r2SCAN+rVV10 with HSE06 band edges gives a Mg interstitial ($\mathrm{Mg_{i}}$) in ordered Mg$_{0.75}$Hg$_{0.25}$Se (#31) (in the growth environment that most promotes this defect) (remark: further charges may be stable) a formation energy (E$_{F}$ = E$_{g}$/2) of 1.62 eV.

r2SCAN+U+rVV10 gives a C$_{8}$H$_{16}$Mn$_{3}$N$_{6}$O$_{16}$(110) slab (#2) (terminated by half a plane of H, with half a plane of H and OH beneath, from the bulk band edges) an E$_{vac}$ − E$_{CBM}$ of 2.56 eV.